- Cu₂ZnSiTeS₃ (Cm), substitutional promethium on the copper site (PmCu): r2SCAN with HSE06 band edges (remark: further charges may be stable) ZPL (h⁺ capture at q = +1) 1.06 eV, structural relaxation energy after a defect of charge +1 captures a hole 0.24 eV, avg. phonon energy (h⁺ capture at q = +1) 31 meV, lower limit of the Huang-Rhys parameter for hole capture at q = +1 7.9, classical activation barrier to radiationless hole capture at a centre of charge +1 0.68 eV, vertical emission energy for radiative hole capture by the +1 state 0.81 eV
- stannite Cu₂HgGeS₄(101) surface (I4̄2m), terminated by a half layer of Hg over S: r2SCAN meta-GGA Hg surface-atom displacement along the outward normal, referenced to the slab center -0.94 angstrom
- spinel zinc aluminum sulfide, sulfur self-interstitial (Sᵢ): r2SCAN with HSE06 band edges emission FWHM at 300 K for electron capture in charge state +1 0.44 eV
- wollastonite-2M (monocalcium silicate), (100) surface, terminated by O over Si, 2 O and O, from the bulk band edges: r2SCAN meta-GGA conduction band minimum below the vacuum level 2.73 eV
- LiMg₄Os₂H₁₃ (P6₃/mmc), magnesium-on-osmium antisite defect (MgOs), in equilibrium with the phases into which the crystal would decompose: r2SCAN with HSE06 band edges defect formation energy of the +2 charge state for EF at the valence band edge -1.75 eV, defect formation energy of the +1 charge state for EF at the valence band edge 1.56 eV, defect formation energy of the 0 charge state for EF at the valence band edge 3.25 eV
- Heusler Co2FeGe (Fm-3m), (100) surface, ending in half a plane of FeGe over 2 Co: r2SCAN meta-GGA surface energy γ 2.50 J/m2
- YPd2Ga (Pnma), Ga and Pd on each other's sites, charge: 0: r2SCAN meta-GGA defect formation energy E_form of a closely spaced antisite pair 1.06 eV
- ZrIr₃B₄ (P6₃/m), neutral zirconium vacancy (VZr), Zr-rich: r2SCAN meta-GGA defect formation enthalpy ΔHf 2.39 eV
- InTa₃O₉(102) surface (P2₁/m), terminated by 2 O over O: r2SCAN meta-GGA computed Eg,surf 2.63 eV
- orthorhombic Y₂TiO₅, substitutional fluorine on the oxygen site (FO), site 4c at 0.49 0.25 0.11, in the growth that favours it most: r2SCAN with HSE06 band edges (remark: further charges may be stable) defect formation energy of the +1 charge state for EF at the valence band edge -3.72 eV, defect formation energy of the 0 charge state for EF at the valence band edge 0.59 eV
- K-phase YSiO₂N (C2/c), oxygen-on-nitrogen antisite defect (ON), site 8f at 0.1 0.34 0.12: DD-RSH-CAM (remark: By its imaginary polar vibration the perfect crystal would distort at 0 K, and these numbers are for the undistorted form) (+1/−1) level relative to the valence band maximum 5.66 eV, (+1/−1) level's depth below the conduction band minimum 1.45 eV
- Cu₂CdSnSe₃S (Cm), substitutional antimony on the tin site (SbSn): r2SCAN with HSE06 band edges (+1/0) level relative to the valence band maximum 0.62 eV, (+1/0) level's depth below the conduction band minimum 0.12 eV